[DFT (r2SCAN)] CoSi2 (cobalt disilicide) (Fm-3m), free-standing 1.84 nm thick (111) film, 18-atomic-layer slab, Si-terminated on both sides, unrelaxed spacing of 0.77 Å to the subsurface Co layer, ordered H adlayer of 8.2 atoms/nm² on the top surface: relaxed interlayer spacing (layers 1 and 2 from the top) = 0.457 Å, relaxed interlayer spacing (layers 2 and 3 from the top) = 0.913 Å, relaxed interlayer spacing (layers 3 and 4 from the top) = 1.500 Å
[DFT (r2SCAN)] Cu (Fm-3m), free-standing 0.72 nm thick (100) film, 4 atomic layers: relaxed interlayer spacing (layers 1 and 2 from the top) = 1.744 Å, relaxed interlayer spacing (layers 2 and 3 from the top) = 1.818 Å, relaxed interlayer spacing (layers 3 and 4 from the top) = 1.744 Å
[DFT (r2SCAN)] Rh (Fm-3m), free-standing 0.66 nm thick (111) film, 3 atomic layers, with 8 O atoms/nm² adsorbed in an ordered layer on the top face (remark: magnetic here, unlike the bulk, perhaps spuriously): relaxed interlayer spacing (layers 1 and 2 from the top) = 2.249 Å, relaxed interlayer spacing (layers 2 and 3 from the top) = 2.166 Å
[DFT (r2SCAN)] NbAs (niobium arsenide) (I41md), free-standing 0.45 nm thick (112) film, 4-atomic-layer slab, asymmetrically terminated, topmost layer Nb: relaxed interlayer spacing (layers 1 and 2 from the top, negative as they have swapped) = -0.431 Å, relaxed interlayer spacing (layers 2 and 3 from the top) = 1.946 Å, relaxed interlayer spacing (layers 3 and 4 from the top) = 1.021 Å
[DFT (r2SCAN)] Ir (iridium) (Fm-3m), free-standing 0.89 nm thick (111) film, 4-layer slab: relaxed interlayer spacing (layers 1 and 2 from the top) = 2.184 Å, relaxed interlayer spacing (layers 2 and 3 from the top) = 2.195 Å, relaxed interlayer spacing (layers 3 and 4 from the top) = 2.184 Å
[DFT (r2SCAN)] NiSi (nickel monosilicide) (Pnma), free-standing 1.17 nm thick (010) film, slab of 7 atomic layers, ordered N adlayer (3.5 atoms/nm²) on the top surface: relaxed interlayer spacing (layers 1 and 2 from the top) = 1.629 Å, relaxed interlayer spacing (layers 2 and 3 from the top) = 1.664 Å, relaxed interlayer spacing (layers 3 and 4 from the top) = 1.661 Å
[DFT (r2SCAN)] Au (gold) (Fm-3m), free-standing 3.1 nm thick (100) film, 15-layer slab: relaxed interlayer spacing (layers 1 and 2 from the top) = 2.022 Å, relaxed interlayer spacing (layers 2 and 3 from the top) = 2.057 Å, relaxed interlayer spacing (layers 3 and 4 from the top) = 2.057 Å
[DFT (r2SCAN)] TaP (tantalum phosphide) (I41md), free-standing 0.65 nm thick (112) film, 6-atomic-layer slab, asymmetrically terminated, topmost layer Ta (remark: magnetic here, unlike the bulk, perhaps spuriously): relaxed interlayer spacing (layers 1 and 2 from the top, negative as they have swapped) = -0.038 Å, relaxed interlayer spacing (layers 2 and 3 from the top) = 1.997 Å, relaxed interlayer spacing (layers 3 and 4 from the top) = 0.426 Å
[DFT (r2SCAN)] TiSi2 (titanium disilicide) (Fddd), free-standing 1.07 nm thick (001) film, cell axes a, b, c in order of increasing length, atomic layers: 5, adsorbate: ordered atomic F on the top side, areal density: 5.1 atoms/nm²: relaxed interlayer spacing (layers 1 and 2 from the top) = 2.161 Å, relaxed interlayer spacing (layers 2 and 3 from the top) = 2.143 Å, relaxed interlayer spacing (layers 3 and 4 from the top) = 2.143 Å
[DFT (r2SCAN)] Ag (Fm-3m), free-standing 2.37 nm thick (111) film, 10 atomic layers: relaxed interlayer spacing (layers 1 and 2 from the top) = 2.358 Å, relaxed interlayer spacing (layers 2 and 3 from the top) = 2.346 Å, relaxed interlayer spacing (layers 3 and 4 from the top) = 2.355 Å
[DFT-PBEsol] CoAl (Pm-3m), free-standing 1.2 nm thick (110) film, 6 atomic layers, with 8.9 F atoms/nm² adsorbed in an ordered layer on the top face: relaxed interlayer spacing (layers 1 and 2 from the top) = 1.997 Å, relaxed interlayer spacing (layers 2 and 3 from the top) = 1.994 Å, relaxed interlayer spacing (layers 3 and 4 from the top) = 1.999 Å
[DFT (r2SCAN)] MoSi2 (molybdenum disilicide) (I4/mmm), free-standing 0.68 nm thick (110) film, slab of 3 atomic layers, ordered O adlayer (5.6 atoms/nm²) on the top surface: relaxed interlayer spacing (layers 1 and 2 from the top) = 2.228 Å, relaxed interlayer spacing (layers 2 and 3 from the top) = 2.222 Å
[DFT (r2SCAN)] Mo (molybdenum) (Im-3m), free-standing 1.78 nm thick (110) film, slab of 8 atomic layers, ordered F adlayer (7.1 atoms/nm²) on the top surface: relaxed interlayer spacing (layers 1 and 2 from the top) = 2.182 Å, relaxed interlayer spacing (layers 2 and 3 from the top) = 2.243 Å, relaxed interlayer spacing (layers 3 and 4 from the top) = 2.231 Å
[DFT (r2SCAN)] NiAl (Pm-3m), free-standing 0.61 nm thick (110) film, 3 atomic layers, with 8.6 F atoms/nm² adsorbed in an ordered layer on the top face: relaxed interlayer spacing (layers 1 and 2 from the top) = 2.036 Å, relaxed interlayer spacing (layers 2 and 3 from the top) = 2.026 Å
[DFT-PBEsol] Co (cobalt) (Fm-3m), free-standing 0.52 nm thick (100) film, 3-layer slab: relaxed interlayer spacing (layers 1 and 2 from the top) = 1.692 Å, relaxed interlayer spacing (layers 2 and 3 from the top) = 1.692 Å
[DFT (r2SCAN)] TaN (tantalum nitride) (P-6m2), free-standing 1.76 nm thick (11-20) film, 12-layer slab (remark: magnetic here, unlike the bulk, perhaps spuriously): relaxed interlayer spacing (layers 1 and 2 from the top) = 1.339 Å, relaxed interlayer spacing (layers 2 and 3 from the top) = 1.495 Å, relaxed interlayer spacing (layers 3 and 4 from the top) = 1.466 Å
[DFT (r2SCAN)] Al3Sc (scandium trialuminide) (Pm-3m), free-standing 1.02 nm thick (100) film, 5 atomic layers, Al-terminated on both sides, ordered F adlayer of 6 atoms/nm² on the top surface: relaxed interlayer spacing (layers 1 and 2 from the top) = 2.010 Å, relaxed interlayer spacing (layers 2 and 3 from the top) = 2.041 Å, relaxed interlayer spacing (layers 3 and 4 from the top) = 2.053 Å
[DFT (r2SCAN)] Ru (ruthenium) (P63/mmc), free-standing 1.88 nm thick (10-10) film, slab of 16 atomic layers cleaved to leave Ru 0.78 Å above the underlying plane on each face (remark: magnetic here, unlike the bulk, perhaps spuriously): relaxed interlayer spacing (layers 1 and 2 from the top) = 0.688 Å, relaxed interlayer spacing (layers 2 and 3 from the top) = 1.544 Å, relaxed interlayer spacing (layers 3 and 4 from the top) = 0.777 Å
[DFT (r2SCAN)] AlIr (Pm-3m), free-standing 0.64 nm thick (110) film, slab of 3 atomic layers, ordered H adlayer (7.9 atoms/nm²) on the top surface: relaxed interlayer spacing (layers 1 and 2 from the top) = 2.129 Å, relaxed interlayer spacing (layers 2 and 3 from the top) = 2.118 Å
[DFT (r2SCAN)] NiSi2 (nickel disilicide) (Fm-3m), free-standing 4.04 nm thick (111) film, 39 atomic planes, both surfaces ending in Si 0.78 Å above the adjacent Ni plane as cut: relaxed interlayer spacing (layers 1 and 2 from the top) = 0.707 Å, relaxed interlayer spacing (layers 2 and 3 from the top) = 0.692 Å, relaxed interlayer spacing (layers 3 and 4 from the top) = 1.591 Å